Calculated properties

compound, space group, system, theory, atomic volume [Å^3/atom]
Ta2Nb2V2C5N, Pm, -, GGA-PBEsol, 10.9
hafnium molybdenum nitride Hf2MoN3, P-3m1, -1.2% isotropic strain within the (0001) plane, r²SCAN, 11.0
intermetallic RuNi, R-3m, +1% isotropic strain within the (0001) plane, optB88-vdW, 12.7
lead zinc selenide Pb3ZnSe4, R-3m, -, MACE-MPA-0 (machine-learned potential), 27.0